DFT results

## Ag5Nb3 (P4/nmm, tetragonal)
DFT-r2SCAN results
volume per atom: 17.6 Å³ per atom

## Y3HfPt4PbBi3 (P-4m2)
DFT-r2SCAN results
B0: 105 GPa